Calculated properties

We ran DFT-r2SCAN on a neutral vacant manganese site in intermetallic MnPt4Pd3 in I4/mmm, tetragonal (32-atom supercell, referenced to the pure elements) and found that its defect formation energy is 2.98 eV.